{"compound": "Zr3IrCu2Al3", "space_group": "P-62m", "method": "r²SCAN", "imaginary part of the dielectric constant due to interband transitions at 3 eV": 12, "imaginary part of the dielectric constant due to interband transitions at 5 eV": 10}
{"compound": "Ir1 Ni1 Zr2", "space_group": "Pmn21, orthorhombic", "method": "r²SCAN", "imaginary part of the dielectric constant due to interband transitions at 0.5 eV": 70, "imaginary part of the dielectric constant due to interband transitions at 0.75 eV": 50, "imaginary part of the dielectric constant due to interband transitions at 1 eV": 38, "imaginary part of the dielectric constant due to interband transitions at 1.25 eV": 28, "imaginary part of the dielectric constant due to interband transitions at 1.5 eV": 28, "imaginary part of the dielectric constant due to interband transitions at 2 eV": 24}
{"compound": "TlTeF5", "space_group": "Pnma", "method": "r²SCAN+rVV10", "number of 5p electrons per tellurium atom in filled states": 1.5, "tellurium 5p band centre (filled states only, valence band top at zero) [eV]": -4.84, "number of 2p electrons per fluorine atom in filled states": 5.6, "fluorine 2p band centre (filled states only, valence band top at zero) [eV]": -3.37}
{"compound": "CaMn4P2", "space_group": "Cmmm", "method": "r²SCAN", "elastic tensor component C44 [GPa]": 17.0, "elastic tensor component C55 [GPa]": 58.7, "elastic tensor component C66 [GPa]": 13.9}
{"compound": "Ba1 Lu2 Te4", "space_group": "Pnma, orthorhombic", "method": "r²SCAN+rVV10 shifted to the HSE06 gap", "calculated absorption onset energy minus bandgap [eV]": 0.88, "direct-transition absorption onset at α = 10 × 10⁴ cm⁻¹ [eV]": 2.84, "direct contribution to the absorption coefficient at 589 nm [per μm]": 0.70, "ideal solar cell efficiency η (thickness L = 0.5 μm, direct absorption) [%]": 12.2}
{"compound": "Zr2PdAu", "space_group": "Pmc21", "method": "r²SCAN", "net magnetic moment μ [μB/atom]": 0.07}
{"compound": "Cl8 H2 Hf1 Tl1", "space_group": "C2/m, monoclinic", "method": "r²SCAN+rVV10", "H–Cl nearest-neighbor distance [angstrom]": 1.33, "Hf–Cl nearest-neighbor distance [angstrom]": 2.43, "Tl–Cl nearest-neighbor distance [angstrom]": 2.77}
{"compound": "Be3 Cd4 O12 Se1 Si3", "space_group": "P-43n, cubic", "method": "r²SCAN", "modulus of elasticity in shear [GPa]": 43.9, "elastic modulus (E) [GPa]": 118, "Poisson's ratio σ": 0.34, "density ρ [g/cm³]": 4.47, "bulk modulus −V(∂P/∂V) [GPa]": 122, "universal elastic anisotropy index": 0.12}
{"compound": "Mg1 Np1 O6 Pb1", "space_group": "P-31c, trigonal", "system": "Mössbauer hyperfine parameters of 237Np", "method": "r²SCAN", "isomer shift at Np nuclei (NpAl2 standard) [mm/s]": -62}
{"compound": "H6 Ru1 U1", "space_group": "R-3m, rhombohedral", "method": "r²SCAN shifted to the HSE06 gap", "refractive index extrapolated to infinite wavelength": 2.85, "ion-clamped dielectric constant": 8.10, "refractive index at a wavelength of 589 nm": 3.06, "static electronic birefringence": 0.109, "birefringence value (Δn) at λ = 589 nm": 0.122, "direct-transition absorption onset at α = 1 × 10⁴ cm⁻¹ [eV]": 2.44}
{"compound": "La1 Si1 V1", "space_group": "P4/nmm, tetragonal", "method": "r²SCAN", "absorption cross section per particle volume (C_abs/V) for a small sphere immersed in water, 400 to 700 nm [μm²/μm³]": 14, "absorption cross section per particle volume (C_abs/V) for a small sphere immersed in water, 700 to 1350 nm [μm²/μm³]": 5.9}
{"compound": "C1 S2 Se3 Y6", "space_group": "C2/m, monoclinic", "method": "r²SCAN", "elastic tensor component C46 [GPa]": 22.5}